Simulation summary

Sn4Sb3As (Pm-3m) by AM05 (remark: doubtful: it includes the strain energy of another functional's geometry) → mixing enthalpy with respect to Fm-3m SnAs and Fm-3m SnSb 26.65 meV/atom